Simulation summary

Compound; Space group; Method; Result
SrAgIn; No. 44; HSE; calculated VBM–CBM gap 0.00 eV
K₂ZnTe₂; No. 72; PET-OMAD-S (machine-learned potential); V/N 34.7 Å^3/atom